DFT results

## MnHf(AsO4)2 in I-4m2
r²SCAN+U shifted to the HSE06 gap results
direct absorption onset at α = 1 μm⁻¹: 5.09 eV
calculated absorption onset energy minus bandgap: 0.97 eV
direct absorption onset at α = 10 μm⁻¹: 6.03 eV
direct optical absorption coefficient α at λ = 589 nm: 0.00 per μm
maximum theoretical PV efficiency for a 0.5-micrometer-thick absorber (direct absorption only): 0.0 %

## RbZnI$_{3}$ in Cmc2$_{1}$
r²SCAN+rVV10 shifted to the HSE06 gap results
direct absorption onset at α = 1 μm⁻¹: 4.12 eV
calculated absorption onset energy minus bandgap: 0.06 eV
direct absorption onset at α = 10 μm⁻¹: 4.47 eV
direct optical absorption coefficient α at λ = 589 nm: 0.00 per μm
maximum theoretical PV efficiency for a 0.5-micrometer-thick absorber (direct absorption only): 0.0 %